Crystal  Functional  Remark  Barrier height from the separately adsorbed reactants [eV]
step in which adsorbed CH3C(C)CHC(CH2)CH2 and adsorbed O react to give adsorbed CH3C(C)CC(CH2)CH2 and adsorbed OH on Ru(10-15)  rev-vdW-DF2  this method missed its lab check  1.56
the reaction CH3OH* + O* → CH3O* + OH* on Mo(110)  rev-vdW-DF2  this method missed its lab check; a lower minimum lies just before the saddle  0.17